Computed values

monoclinic Mn$_{2}$HgCuO$_{6}$ (C2/m) / r²SCAN+U / per-atom electron population of the occupied Cu(3d) states 9.2 / normalized first moment of the occupied Cu 3d projected density of states about the VBM -3.40 eV / per-atom electron population of the occupied Hg(5d) states 9.7 / normalized first moment of the occupied Hg 5d projected density of states about the VBM -6.71 eV / per-atom electron population of the occupied Mn(3d) states 4.8 / normalized first moment of the occupied Mn 3d projected density of states about the VBM -4.52 eV
tetragonal AlPd$_{6}$La (P4/mmm) / DFT (r2SCAN) / per-atom electron population of the occupied Al(3p) states 1.8 / centroid of the occupied Al 3p PDOS (E$_{F}$ = 0) -4.02 eV